1. carbon dioxide [P6₃/mmc]: mBJ (remark: doubtful) hole effective mass mh* harmonically averaged over directions 1.335 mₑ
2. MoW₂Te₂SSe₃, isolated sheet, under an in-plane biaxial strain of -1.5%: DFT-PBE (remark: doubtful) hole effective mass mh* harmonically averaged over directions 0.564 mₑ
3. GeSi5C6 [P3m1], +1.5% uniaxial strain along [11-20]: DFT-PBE hole effective mass mh* harmonically averaged over directions 0.596 mₑ
4. ZrSSe, isolated sheet: DFT-PBE hole effective mass mh* harmonically averaged over directions 0.198 mₑ
5. ZnK₂H₂Br₂ [P4/mmm]: r2SCAN+D3(BJ) hole effective mass mh* harmonically averaged over directions 0.723 mₑ
6. Sc3Al2N5 [R-3m]: DFT-PBE hole effective mass mh* harmonically averaged over directions 0.447 mₑ
7. NbTaO₅ [Pm], +2% axial strain in the [001] direction: optB88-vdW (remark: doubtful) hole effective mass mh* harmonically averaged over directions 2.206 mₑ
8. BaSrHf2O6 [P4/mmm], +1.6% biaxial strain in the (110) plane, other dimensions held: RPBE (remark: doubtful) hole effective mass mh* harmonically averaged over directions 1.363 mₑ